Calculated properties

At the transition-state theory on HSE06-D3(BJ)//r2SCAN+rVV10 level, the reaction Si-H* + RuCp2 → Si-Ru(C5H5)* + CpH (RuCp2 = bis(cyclopentadienyl)ruthenium) on H-terminated Si(100)-(2×1), one H per surface dimer atom (lateral cell area 1.18 nm², under 10 Pa of gas) (remark: r2SCAN+rVV10 missed its lab check on sticking probabilities) shows a Arrhenius activation energy of the reaction from the adsorbed state (250 °C) of 1.82 eV, a log10 of the rate constant of the reaction from the adsorbed state in s⁻¹ (250 °C) of -4.6, a log10 of the reverse rate constant in s⁻¹ (250 °C) of 12.1 and a log10 of the reaction probability per collision (250 °C) of -15.7.
According to harmonic transition-state theory on r2SCAN+rVV10//rev-vdW-DF2, the reaction SiH3OC(CH3)(CHC(CH3)(O))* → SiH2OC(CH3)(CHC(CH3)(O))* + H* on Si-terminated PtSi(011) (axes b < a < c) (remark: the same calculation in rev-vdW-DF2 missed its lab check on barriers) has a log10 of the backward rate constant in s⁻¹ (300 °C, per site at unit coverages) of 1.3 and a log10 of the reaction probability per collision from the gas (300 °C) of 0.0.